DFT results

With r2SCAN meta-GGA, we obtain for Sn at infinite dilution in epsilon-FeSi-type nickel monosilicide a heat of solution of Sn on Si's site of 1.57 eV, a heat of solution of Sn on Si's site at saturation of 1.57 eV and a change of volume by one atom of Sn on Si's site of 10.4 Å³.